Computed values

A (100) slab of titanium dioxide(B) (d_slab = 17.6 Å) was studied in GGA-PBE, where its electron affinity (EA) equals 4.7 eV. When TiO2 (phase not stated) is measured, the electron affinity is 4.1 eV (from conduction band minimum versus vacuum).
Within PBEsol+D3, rhombohedral Cd4MgSe5(11-20) surface (R3m) (d_slab = 4.4 Å) is found to have an ionization energy of 5.9 eV.